Simulation summary

Ti3Ga2N in P4132, (001) surface, 6.8 Å film by r2SCAN+rVV10 -> electron work function 3.83 eV
CrMnSb₂O₈(1 0 0) surface in Cmmm, slab thickness = 9.6 Å by r2SCAN (remark: not the ground state) -> electron work function 5.85 eV
RuCoGa₂(1 1 0) surface in Fm3̄m, slab thickness = 6.2 Å by r2SCAN+rVV10 -> electron work function 4.84 eV
LaNiAs₂(1 0 0) surface in P4/nmm, slab thickness = 5.9 Å by BLYP -> electron work function 3.10 eV
Y₄C₂Te, (112̄0) thin film, ~7 Å thick, indexed on the ordered crystal's axes by r2SCAN -> electron work function 2.86 eV
Ca₅Pd₄Ag(1 1 0) surface in P4/mmm, slab thickness = 9.9 Å by SG4 -> electron work function 2.88 eV
HfZrAuAg(1 1 0) surface in P4mm, slab thickness = 12.2 Å by HSEsol -> electron work function 4.40 eV
W3Si4 in I4/mmm, (100) surface, 7.9 Å film by BLYP -> electron work function 3.97 eV
GeTiTe3, neutral Te-on-Ti antisite in a sheet, 30-atom cell by r2SCAN -> electron work function 4.73 eV
Hf₃Zr₂S₄Se₆, substitutional Sb on the Hf site (next to 6 Se) in a sheet, substitution level 1/6 by PBEsol -> electron work function 5.80 eV
Sc₆Se₅S(0 1 0) surface in C2/m, slab thickness = 5.7 Å by r2SCAN -> electron work function 2.98 eV
V3PdCu in I4mm, (110) surface, 6.4 Å film by HSEsol -> electron work function 4.71 eV
RuIn₃, (100) thin film, thickness ~10 Å, Tl replacing the outermost In atoms by r2SCAN (remark: doubtful) -> electron work function 3.96 eV
MoGeO₂(112̄0) surface in R3̄m, slab thickness = 8.4 Å by vdW-DF2 -> electron work function 4.14 eV
ScAg₂Zn(1 1 0) surface in P4mm, slab thickness = 9.4 Å by r2SCAN+D3(BJ) -> electron work function 3.90 eV
Ru₂AuAl₃(1 1 0) surface in P4/mmm, slab thickness = 10.9 Å by HSE06 (remark: doubtful) -> electron work function 4.80 eV
Hf₂ZrS₄Se₂, substitutional Sc on the Zr site in a sheet, substitution level 1/4 by HSE06 -> electron work function 6.64 eV
Zr5Ga3, (101) film, about 7 Å thick by HSE12s -> electron work function 3.73 eV
AuCu4 in I4/m, (110) surface, 16.5 Å film by HSE06 -> electron work function 4.15 eV
BaPt₄Al₄, (101) thin film, thickness ≈ 8 Å, indices referred to the ordered cell, Ga substituted for the outermost Al by PBEsol -> electron work function 4.31 eV
SrMg₄(1 1 0) surface in I4/m, slab thickness = 15.2 Å by HSE06 -> electron work function 3.71 eV
Ru₃Ga₂Al, (010) thin film, slab thickness ca. 13 Å, Miller indices {110} in the underlying cubic lattice, In substitution at the outermost Ga positions by vdW-DF3-opt1 -> electron work function 4.58 eV
Au₂SnBi₂(0 1 0) surface in P2₁/m, slab thickness = 8.6 Å by r2SCAN+SOC -> electron work function 4.16 eV
Sc5GeS5 in C2/m, (010) surface, 7.8 Å film by r2SCAN+D3(BJ)-ATM -> electron work function 3.65 eV
Co3Pt2Ni4, (100) film, about 11 Å thick (on the ordered crystal's own axes) by HSE06 -> electron work function 4.36 eV
CoPS(1 1 0) surface in P2₁/c, slab thickness = 11.3 Å by PBEsol -> electron work function 4.83 eV
Zr₃In, (0001) thin film, thickness: approx. 10 Å by HSE06 -> electron work function 4.04 eV
CsKPt₂O₄(0 1 0) surface in Amm2, slab thickness = 12.7 Å by PBEsol -> electron work function 3.64 eV
GeS, substitutional N on the S site in a sheet, x_N = 11.1% by SCAN (remark: doubtful: a missing or small moment may come from starting with too little spin, or none) -> electron work function 6.08 eV
Hf₅Ru₄Co(1 1 0) surface in P4/mmm, slab thickness = 6.8 Å by PBEsol -> electron work function 4.46 eV
BaRh₂GeP, (100) thin film, thickness ~8 Å, Ru replacing the outermost Rh atoms by PBEsol -> electron work function 4.06 eV
PdCo₂NiGe₂(112̄0) surface in P3m1, slab thickness = 4.0 Å by optB86b-vdW -> electron work function 4.81 eV